B2 TiOs (Pm-3m): calculated and measured properties

Lattice constant a. Calculations give 3.077 Å with optB86b-vdW, 3.075 Å with vdW-DF3-opt2, 3.075 Å with r²SCAN+D4, 3.076 Å with r²SCANh, 3.066 Å with vdW-DF-cx, 3.081 Å with r²SCAN, 3.04 Å with DFT-LDA, 3.07 Å with HSE, 3.106 Å with revPBE, 3.061 Å with GGA-PBEsol, 3.097 Å with BEEF-vdW, 3.073 Å with PBE0, 3.093 Å with GGA-PBE and 3.052 Å with HSEsol. Experiment gives 3.077 Å (B2), 3.081 Å (B2) and 3.07 Å (CsCl type).

Superconducting temperature. Calculations give 0 K with r²SCAN, 0 K with isotropic Eliashberg theory in r²SCAN, 0 K with PBEsol+SOC and 0 K with anisotropic Eliashberg theory in r²SCAN. Measurements give 0.46 K (B2).

Band gap. Calculations give 0.00 eV with vdW-DF-cx, 0.00 eV with revTPSS, 0.00 eV with WC, 0.00 eV with AM05, 0.00 eV with GGA-PBE, 0.00 eV with PBEsol+SOC, 0.00 eV with revPBE, 0.00 eV with rev-vdW-DF2, 0.00 eV with r²SCAN, 0.00 eV with GGA-PBEsol, 0.00 eV with optB88-vdW, 0.00 eV with PW91, 0.00 eV with DFT-LDA and 0.00 eV with rSCAN. Experiment gives 0 eV (B2, a metal, no gap).